Calculated properties

| Crystal | Space group | System | Functional | Shortest distance from Mo to the nearest Mo [Å] | Shortest distance from Mo to the nearest Zr [Å] | Shortest distance from Mo to the nearest N [Å] | Shortest distance from Zr to the nearest Zr [Å] | Shortest distance from Zr to the nearest N [Å] | Shortest distance from N to the nearest N [Å] |
|---|---|---|---|---|---|---|---|---|---|
| cubic zirconium nitride | Fm-3m, #225 | random substitution of zirconium by molybdenum, defect-to-lattice-site ratio 12.0:100, corresponding to 24% of the zirconium positions | PBEsol | 2.74 | 2.87 | 2.09 | 3.01 | 2.13 | 2.89 |